{"formula": "(100)-oriented CrTaO4 surface", "sg": "Cmmm", "case": "t_film = 9.7 Å", "xc": "AM05", "total magnetic moment per atom [μ_B/atom]": 0.49}
{"formula": "MgMnS2", "sg": "Cm", "xc": "DFT (PBE)", "remark": "not the ground state", "total magnetic moment per atom [μ_B/atom]": 1.25}
{"formula": "CdCrTe2", "sg": "R3m", "xc": "DFT (PBE)", "total magnetic moment per atom [μ_B/atom]": 1.00}
{"formula": "CoPd2Ni", "sg": "Pmm2", "case": "(110) surface, 4.3 Å film", "xc": "DFT (PBEsol)", "total magnetic moment per atom [μ_B/atom]": 0.81}
{"formula": "Co", "case": "(111) film, about 8 Å thick, with Pt for the outermost Co", "xc": "DFT (PBE)", "total magnetic moment per atom [μ_B/atom]": 0.96}
{"formula": "CoCu", "sg": "P-6m2", "case": "(11-20) surface, 3.7 Å film", "xc": "DFT (PBEsol)", "total magnetic moment per atom [μ_B/atom]": 0.88}
{"formula": "(110)-oriented CoNiAl2 surface", "sg": "P4/mmm", "case": "t_film = 8.2 Å", "xc": "DFT-LDA", "total magnetic moment per atom [μ_B/atom]": 0.00}
{"formula": "(100)-oriented IrSnO4 surface", "sg": "Cmmm", "case": "t_film = 13.3 Å", "xc": "DFT (PBE)", "total magnetic moment per atom [μ_B/atom]": 0.08}